Simulation summary

When neutral Cu in an interstitial position (Cuᵢ) in monoclinic ordered InP₀.₈As₀.₂ (Cm) (30-atom cell, μ_i = μ_i(pure element)) is calculated with PBEsol (remark: doubtful), the defect formation energy is 1.3 eV.
We ran PBE+D3(BJ) on a neutral O-site vacancy (V_O) in a sheet of LiOH (24-atom cell, μ_i = μ_i(pure element)) and found that its defect formation energy is 4.1 eV.